compound & space group & system & theory & remark & formation energy [eV] \\
\hline
orthorhombic InAs & No. 44 & neutral missing indium atom, As-rich chemical potentials, 32 atoms per supercell, biaxial ε_∥ = +2.25% in (110) & DFT-PBEsol & doubtful: it includes the strain energy of another functional's geometry & 3.28 \\
rhombohedral Sc4GaN5 & No. 166 & neutral missing scandium atom (site 2 of 2), vs. pure elements, 40 atoms/cell & PET-OMat-S (machine-learned potential) & - & 8.69 \\
Pt3TeSe5 & Cm & neutral Se vacancy (site 4 of 5), 27-atom cell, from the pure elements & PET-OMAD-S (machine-learned potential) & doubtful: it includes the strain energy of another functional's geometry & 2.32 \\
hexagonal RbMgF3 & - & neutral missing rubidium atom (site 1 of 2), vs. pure elements, 30 atoms/cell & SevenNet-l3i5 (machine-learned potential) & - & 5.41 \\
BaNiSe2 & R-3m & neutral Se vacancy, 32-atom cell, from the pure elements & DFT-PBEsol & - & 1.30 \\
monoclinic Sn2Si4C5Ge & No. 8 & neutral missing carbon atom (site 4 of 5), vs. pure elements, 36 atoms/cell & DFT (LDA) & doubtful: it includes the strain energy of another functional's geometry & 1.17 \\
orthorhombic Hf3ZrO8 & No. 25 & neutral missing hafnium atom (site 2 of 2), vs. pure elements, 24 atoms/cell & DFT-PBEsol & doubtful & 16.58 \\
β-InSe & P63/mmc & neutral Se interstitial, under -4.5% of biaxial strain in the (0001) plane, 32-atom cell, In-rich & SevenNet-l3i5+D3(BJ) (machine-learned potential) & - & 1.03 \\
stumpflite (PtSb) & - & neutral missing platinum atom, 32-atom supercell, Sb-rich conditions & PET-MAD-S 1.6 (machine-learned potential) & - & -0.21 \\
SiGe5N8 & Pm & neutral N vacancy (site 3 of 8), 28-atom cell, from the pure elements & DFT-r2SCAN & - & 2.96 \\
trigonal WMoS2Te2 & No. 156 & neutral lithium interstitial defect, vs. pure elements, 24 atoms/cell & PET-OMat-S (machine-learned potential) & doubtful: it includes the strain energy of another functional's geometry & -1.31 \\
CuAu-ordered AlGaAs2 & - & neutral antisite aluminum on the gallium sublattice, vs. pure elements, 64 atoms/cell & PET-OMAD-S (machine-learned potential) & - & -0.25 \\
rhombohedral Ti2Ni2AlP & No. 160 & neutral missing titanium atom (10-fold site), vs. pure elements, 24 atoms/cell & DFT-PBE & - & 3.65 \\
rhombohedral Sn2GeSi & No. 160 & neutral missing germanium atom, vs. pure elements, 28 atoms/cell & DFT-PBEsol & - & 1.66 \\
trigonal Zn3SSeTe & No. 156 & neutral missing zinc atom (next to 1 S and 3 Se), vs. pure elements, 36 atoms/cell & DFT-r2SCAN & - & 3.33 \\
monoclinic WNbSi4 & No. 12 & neutral antisite silicon on the tungsten sublattice, vs. pure elements, 36 atoms/cell & DFT-PBEsol & doubtful: it includes the strain energy of another functional's geometry & 3.37 \\
monoclinic AlBN2 & No. 8 & neutral antisite boron on the aluminum sublattice (4-fold site), vs. pure elements, 32 atoms/cell & DFT-PBE & - & 1.25 \\
monoclinic Ge6Si & No. 12 & neutral missing germanium atom (site 5 of 6), 56-atom supercell, Ge-rich conditions & DFT-PBE & doubtful & 2.08 \\
Sn2GeSeTe2 & P3m1 & neutral O interstitial, 24-atom cell, from the pure elements & r2SCAN+rVV10 & doubtful: it includes the strain energy of another functional's geometry & -0.95 \\
orthorhombic Sn2SiGeO8 & No. 71 & neutral missing oxygen atom (next to 1 Ge, 1 Si and 1 Sn), vs. pure elements, 24 atoms/cell & LAK & doubtful: it includes the strain energy of another functional's geometry & 4.49 \\
CuPt-ordered Ga2PAs & No. 160 & neutral antisite arsenic on the phosphorus sublattice, vs. pure elements, 28 atoms/cell & DFT-PBE & doubtful: it includes the strain energy of another functional's geometry & 0.25 \\
tetragonal ZrTi2Ga4 & No. 139 & neutral missing gallium atom, vs. pure elements, 28 atoms/cell & DFT-r2SCAN & - & 2.57 \\
GaInSb2 & P3m1 & neutral In vacancy, 36-atom cell, from the pure elements & PET-OMat-S (machine-learned potential) & - & 1.84 \\
Mg2SnGeO6 & R3 & neutral Sn vacancy, 40-atom cell, from the pure elements & vdW-DF-cx & doubtful: it includes the strain energy of another functional's geometry & 10.35 \\